Computed values

Within DFT (PBEsol), Fe2SrBa3Se9 [P3m1] (remark: not the ground state) is found to have a V/N of 27.8 A^3/atom.